DFT results

PW6B95-D3(BJ)//ωB97X-D3(BJ) predicts that the reactant complex of the gas-phase insertion MoHCp(CO)3 + SiCl2 → Mo(SiHCl2)Cp(CO)3 (singlet) (remark: not checked against measurements) has a relative enthalpy at 298 K (vs. separated reactants) of -46.0 kJ mol⁻¹. PBE0-D3(BJ)//ωB97X-D3(BJ) predicts that the gas-phase protolysis Co(Me-amd)2 + HCl → Co(Me-amd)Cl + HMe-amd (HMe-amd: N,N'-dimethylacetamidine, Me-amd: N,N'-dimethylacetamidinate) (remark: the same calculation in ωB97M-V missed its lab check on transition metals' reaction enthalpies) has a 298 K reaction enthalpy of -38.6 kJ mol⁻¹. r2SCAN+rVV10 predicts that CF2 adsorbed on bare 4H-SiC(11-20) (coverage 0.93 × 10¹⁴ cm⁻², molecular state) (remark: this method missed its lab check; at best metastable, as a reacted form is lower in r2SCAN+rVV10) has an E_slab+ads − E_slab − E_ads,free of -3.13 eV. harmonic transition-state theory on RPBE//rev-vdW-DF2 gives the reaction Rh(CO)* → Rh* + CO* on Si-terminated MnP-type RhSi(011) (axes b < a < c) precovered with 15.2 Si per nm² (surface cell area 1.58 nm²) (remark: the surface itself rearranges) a log10(kf/s⁻¹) at 200 °C of -3.2, a log10(kf/s⁻¹) at 300 °C of -0.6 and a log10(kf/s⁻¹) at 400 °C of 1.3.